| crystal | system | method | remark | mixing enthalpy ΔH_mix with respect to HfS₂ and HfSe₂ in the same 2D structure [meV atom⁻¹] |
|---|---|---|---|---|
| Hf3SeS5 | sheet | DFT-PBEsol | doubtful: the cell and its end members may not have kept one structure | -1.299 |
| HfSeS | nanosheet | DFT-PBE | - | 2.265 |